crystal  space group  system  method  remark  result
TaWN2  Imm2  +1.5% biaxial strain in the (001) plane, other dimensions held  PET-MAD-S 1.6 (machine-learned potential)  -  strain energy per atom 10.21 meV per atom; average in-plane stress (σxx + σyy)/2 (tensile > 0) 9.985 GPa
LiNi3Cu3Sn  Amm2  -0.8% biaxial strain in the (100) plane  SevenNet-0 (machine-learned potential)  -  strain energy per atom 1.044 meV per atom; average in-plane stress (σxx + σyy)/2 (tensile > 0) -1.723 GPa
MoSSe  P-6m2  +1.6% biaxial strain in the (0001) plane  PET-MAD-S 1.6+D3(BJ) (machine-learned potential)  -  strain energy per atom 6.506 meV per atom; average in-plane stress (σxx + σyy)/2 (tensile > 0) 3.297 GPa
SnWO5  Pmn2_1  -1% biaxial strain in the (001) plane  SevenNet-0 (machine-learned potential)  -  strain energy per atom 2.692 meV per atom; average in-plane stress (σxx + σyy)/2 (tensile > 0) -2.989 GPa
Hf3ZrMoWN6  R3  +2.4% biaxial strain in the (0001) plane  MACE-MPA-0 (machine-learned potential)  -  strain energy per atom 14.38 meV per atom; average in-plane stress (σxx + σyy)/2 (tensile > 0) 8.031 GPa
TlAl2CAs  P4mm  +2% biaxial strain in the (001) plane  PBEsol  -  strain energy per atom 6.036 meV per atom; average in-plane stress (σxx + σyy)/2 (tensile > 0) 2.388 GPa
Cs2PbSnBr6  Fm-3m  +1.6% uniaxial strain along [001]  MACE-MPA-0+D3(BJ) (machine-learned potential)  -  strain energy per atom 1.391 meV per atom; stress along the uniaxial loading direction (positive for tension) 0.672 GPa
hexagonal La2O3  P-3m1  +1.5% biaxial strain in the (0001) plane  PET-OMAD-S (machine-learned potential)  doubtful: it relaxed to a cell whose proportions differ from the given one's by over 8%  strain energy per atom 7.173 meV per atom; average in-plane stress (σxx + σyy)/2 (tensile > 0) 4.216 GPa
Pb2SO5  C2/m  +2% biaxial strain in the (001) plane, other dimensions held  PET-OMAD-S (machine-learned potential)  -  strain energy per atom 4.012 meV per atom; average in-plane stress (σxx + σyy)/2 (tensile > 0) 1.906 GPa
Ta3W2C5  C2/m  -3% biaxial strain in the (001) plane  PET-OMat-S (machine-learned potential)  -  strain energy per atom 35.57 meV per atom; average in-plane stress (σxx + σyy)/2 (tensile > 0) -19.36 GPa
Pb2ZrHfO6  Pmm2  -1% biaxial strain in the (001) plane  MACE-MPA-0 (machine-learned potential)  -  strain energy per atom 1.893 meV per atom; average in-plane stress (σxx + σyy)/2 (tensile > 0) -1.983 GPa
ordered Mg0.75Zn0.25O  P4/mmm  -4.5% uniaxial strain along [001]  rigid-ion Morse (force field)  -  strain energy per atom 18.06 meV per atom; stress along the uniaxial loading direction (positive for tension) -14.84 GPa
Si2GeO6  C2  +0.75% biaxial strain in the (001) plane  rigid-ion Morse (force field)  -  strain energy per atom 0.335 meV per atom; average in-plane stress (σxx + σyy)/2 (tensile > 0) 0.527 GPa
monoclinic HfO2  P2_1/c  -4.5% biaxial strain in the (010) plane, other dimensions held  PET-MAD-S 1.6 (machine-learned potential)  -  strain energy per atom 57.98 meV per atom; average in-plane stress (σxx + σyy)/2 (tensile > 0) -18.99 GPa
Mg7SiN6  Ibam  +1.6% biaxial strain in the (001) plane  MACE-MPA-0+D3(BJ) (machine-learned potential)  -  strain energy per atom 4.167 meV per atom; average in-plane stress (σxx + σyy)/2 (tensile > 0) 3.710 GPa
Zn2SO  Cm  +3% shear strain between [001] and [100]  MACE-MPA-0 (machine-learned potential)  -  strain energy per atom 1.280 meV per atom; shearing stress (τ) 0.857 GPa
In3As2Sb  P1  +1.5% biaxial strain in the (010) plane  PBEsol  doubtful: it relaxed to a cell whose proportions differ from the given one's by over 8%  strain energy per atom 4.102 meV per atom; average in-plane stress (σxx + σyy)/2 (tensile > 0) 1.436 GPa
ZrO2  P42/nmc  +1.5% uniaxial strain along [110]  PET-OMAD-S (machine-learned potential)  -  strain energy per atom 3.121 meV per atom; stress along the uniaxial loading direction (positive for tension) 5.995 GPa
BiCuSeO  P4/nmm  -1.6% uniaxial strain along [100]  PBE  -  strain energy per atom 1.586 meV per atom
BaCaRuO4  I4mm  -3% biaxial strain in the (001) plane, other dimensions held  CHGNet 0.3.0 (machine-learned potential)  -  strain energy per atom 18.03 meV per atom; average in-plane stress (σxx + σyy)/2 (tensile > 0) -7.483 GPa
Mn3O4  Fdd2  -1.6% uniaxial strain along [001]  PBEsol  -  strain energy per atom 0.711 meV per atom; stress along the uniaxial loading direction (positive for tension) -1.192 GPa
ordered Sn0.25Ge0.75O2  Immm  -2.4% uniaxial strain along [010]  PET-OMAD-S (machine-learned potential)  -  strain energy per atom 7.004 meV per atom; stress along the uniaxial loading direction (positive for tension) -9.379 GPa
ordered In0.5Ga0.5N  P3m1  -1% biaxial strain in the (0001) plane  GFN1-xTB (tight binding)  -  strain energy per atom 1.451 meV per atom; average in-plane stress (σxx + σyy)/2 (tensile > 0) -1.626 GPa
ordered Ta0.5Nb0.5C  P-6m2  +0.8% biaxial strain in the (0001) plane  SevenNet-l3i5 (machine-learned potential)  -  strain energy per atom 2.546 meV per atom; average in-plane stress (σxx + σyy)/2 (tensile > 0) 3.748 GPa